Computed values

Calculations on Li6YLuAs4 (space group C2/m) (+3% biaxial strain in the (100) plane, other dimensions held) with r²SCAN yield an E(ε) − E(0) of 14.51 meV/atom and a mean in-plane stress (negative in compression) of 4.242 GPa. Calculations on CdZn4O5 (space group C2/m) (on the lattice of MgZn4O5) with HSE06 yield a computed lowest direct band-gap energy E_dir of 2.930 eV.